Computed values

* Lu1 P2 Rb3 (space group Ibam, No. 72): r2SCAN+rVV10 ΔEf -0.80 eV atom⁻¹
* O8 Rb1 S2 Sn1 (space group P-3, No. 147): r2SCAN ΔEf -1.59 eV atom⁻¹
* Cs2 Hf1 Te6 Tm2 (space group C2/m, No. 12): r2SCAN+rVV10 ΔEf -1.45 eV atom⁻¹
* CsSrF3 (space group R-3c): r2SCAN ΔEf -3.67 eV atom⁻¹
* Pa3N4Se (space group P4/mmm): r2SCAN ΔEf -2.02 eV atom⁻¹
* Hf3 N8 Nb1 Zr3 (space group R-3m, No. 166): r2SCAN ΔEf -1.78 eV atom⁻¹
* Li8 S1 Sb2 (space group Immm, No. 71): r2SCAN ΔEf -0.90 eV atom⁻¹
* Ce1 Rh1 Te1 (space group F-43m, No. 216): r2SCAN ΔEf -1.23 eV atom⁻¹
* Cu2 Rb2 Te4 Th1 (space group C2/m, No. 12): r2SCAN+rVV10 ΔEf -1.01 eV atom⁻¹
* Fe1 Mo1 Ti2 (space group Pmma, No. 51): r2SCAN ΔEf -0.09 eV atom⁻¹
* Ca1 Cl6 Cs1 Mn1 (space group C2, No. 5): r2SCAN+U+rVV10 ΔEf -1.97 eV atom⁻¹
* Ga1 La2 Pd4 Sb3 (space group P-4m2, No. 115): r2SCAN ΔEf -0.97 eV atom⁻¹
* As1 Ba2 Mg1 P1 (space group Cmc21, No. 36): r2SCAN+rVV10 ΔEf -1.24 eV atom⁻¹
* C14H8ClCrHgNO3 (space group P21): r2SCAN+rVV10 ΔEf -0.18 eV atom⁻¹
* Cs2RbGdF6 (space group P21/c): r2SCAN ΔEf -3.53 eV atom⁻¹
* Ge1 Hf1 Rh1 (space group P-62m, No. 189): r2SCAN ΔEf -0.93 eV atom⁻¹
* Mo5 W2 (space group C2/m, No. 12): r2SCAN ΔEf 0.00 eV atom⁻¹
* NiPt2O2(AsO4) (space group C2/c): r2SCAN+U ΔEf -0.92 eV atom⁻¹
* Bi1 Gd1 O2 S1 (space group P3m1, No. 156): r2SCAN ΔEf -2.20 eV atom⁻¹
* In2 N1 Sc6 (space group Fm-3m, No. 225): r2SCAN ΔEf -0.83 eV atom⁻¹
* Cl1 F5 Sn1 Tl2 (space group I4mm, No. 107): r2SCAN+rVV10 ΔEf -2.25 eV atom⁻¹
* Li3 Mn1 O4 (space group Pmn21, No. 31): r2SCAN+U ΔEf -1.99 eV atom⁻¹
* Ag2 Al5 Zn4 (space group Pbam, No. 55): r2SCAN ΔEf 0.07 eV atom⁻¹
* Hf5 Pd1 Sn3 (space group P63/mcm, No. 193): r2SCAN ΔEf -0.48 eV atom⁻¹
* Zn3Ga4Al (space group R-3m): r2SCAN ΔEf 0.18 eV atom⁻¹
* Fr1 N2 P1 (space group C2/c, No. 15): r2SCAN ΔEf -0.64 eV atom⁻¹
* B4 Mn1 Mo3 (space group Pm, No. 6): r2SCAN ΔEf -0.48 eV atom⁻¹
* Mg1 Pd1 Pt2 (space group P4/mmm, No. 123): r2SCAN ΔEf -0.57 eV atom⁻¹
* C2 Ge1 Hf3 (space group P63/mmc, No. 194): r2SCAN ΔEf -0.98 eV atom⁻¹
* Ba1 Fe1 O7 P2 (space group P21/c, No. 14): r2SCAN+U ΔEf -2.69 eV atom⁻¹
* As3 La6 P1 Se2 (space group C2/m, No. 12): r2SCAN+rVV10 ΔEf -2.03 eV atom⁻¹
* La1 Nb1 Rh2 Sb2 (space group Pmn21, No. 31): r2SCAN ΔEf -0.89 eV atom⁻¹